Computed values

Compound & Space group & System & Theory & Result & measured \\
\hline
HfMo$_2$N$_4$W & P2/m & - & DFT-PBE & lattice constant a 4.992 Å; lattice constant b 2.926 Å; lattice constant c 5.776 Å; density 12.01 g/cm³; mean distance to the nearest neighbour 2.193 Å; β of the conventional cell 90.17 ° & - \\
Cd$_3$ErFeHo$_7$ & P6$_3$mc & - & DFT-PBE & lattice constant a 10.20 Å; lattice constant c 7.053 Å & - \\
CSi$_7$ & Pmm2 & at p = 2 GPa & DFT-PBEsol & lattice constant a 3.595 Å; lattice constant b 7.307 Å; lattice constant c 5.119 Å; density 2.576 g/cm³; mean distance to the nearest neighbour 2.118 Å; mean distance from the C site to its 4 nearest neighbours 1.977 Å & - \\
PbGeCS & P3m1 & - & PBE+D3(BJ) & lattice constant a 3.396 Å; lattice constant c 8.026 Å; density 6.709 g/cm³; mean distance to the nearest neighbour 2.296 Å; shortest distance from Pb to its first shell of neighbours 2.643 Å; longest distance from Pb to its first shell of neighbours 2.643 Å & - \\
HfO$_6$Pb$_2$Ti & P4/mmm & at p = 9 GPa & DFT-r2SCAN & lattice constant a 3.994 Å; lattice constant c 7.907 Å; density 9.698 g/cm³; mean distance to the nearest neighbour 2.115 Å; shortest distance from Ti to its first shell of neighbours 1.889 Å; longest distance from Ti to its first shell of neighbours 1.997 Å & - \\
TaTe2 & R-3m & - & PBE+D3(BJ) & lattice constant a 3.615 Å; lattice constant c 20.56 Å; density 9.336 g/cm³; mean distance to the nearest neighbour 2.789 Å; shortest distance from Te to its first shell of neighbours 2.789 Å; longest distance from Te to its first shell of neighbours 2.789 Å & density 9.4 g/cm³ (rhombohedral) \\
AlLa$_2$LuO$_6$ & C2/m & uniaxially strained by +1.6% along [001] & DFT-r2SCAN & lattice constant a 9.739 Å; lattice constant b 5.588 Å; lattice constant c 5.764 Å; density 7.450 g/cm³; mean distance to the nearest neighbour 2.049 Å; shortest distance from O to its first shell of neighbours 1.920 Å & - \\
La2Ag3Cu3Al4 & Amm2 & +1.6% uniaxial strain along [010] & DFT-r2SCAN & lattice constant a 8.630 Å; lattice constant b 5.505 Å; lattice constant c 9.432 Å; density 6.671 g/cm³; mean distance to the nearest neighbour 2.705 Å; shortest distance from Ag to its first shell of neighbours 2.662 Å & - \\